First-principles data

formula & symmetry & theory & result \\
\hline
Cu2 S3 Tl2 & No. 62 & r2SCAN meta-GGA & magnetic moment 0.00 μB per atom \\
(010) Ba2 O7 Ta2 surface & No. 63 & r2SCAN meta-GGA & adsorption energy of H2O -0.71 eV \\